Computed values

We ran DFT-LDA on YBO2Se(100) surface (Cmc21) (8.4 Å thick layer) (remark: doubtful: it includes the strain energy of another functional's geometry) and found that its specific surface energy is 0.52 J m-2.

When Ga2AgSc2(010) surface (C2/m) (8.5 Å thick layer) is calculated with r²SCAN+SOC (remark: doubtful: it includes the strain energy of another functional's geometry), the specific surface energy is 1.51 J m-2.

We ran HSE on Zr6NO2(001) surface (Pnnm) (9.7 Å thick layer) (remark: doubtful: it includes the strain energy of another functional's geometry) and found that its specific surface energy is 1.84 J m-2.

We ran r²SCAN on Ga2HgSe2(010) surface (C2/m) (3.7 Å thick layer) (remark: doubtful: it includes the strain energy of another functional's geometry) and found that its specific surface energy is 0.41 J m-2.

We ran PET-OMat-S (machine-learned potential) on RhCrTi2(110) surface (P4/mmm) (6.4 Å thick layer) and found that its specific surface energy is 2.17 J m-2.

When Ga2Co4Mn2C(101) surface (I4/mmm) (16.8 Å thick layer) is calculated with r²SCAN (remark: doubtful), the specific surface energy is 1.97 J m-2.

When the (100) surface of TlCuBiCl6 (C2) (10.4 Å film) is calculated with GGA-PBEsol, the specific surface energy is 0.16 J m-2.

We ran r²SCAN on the (100) surface of NiTaO4 (I41md) (9.8 Å film) and found that its specific surface energy is 0.91 J m-2.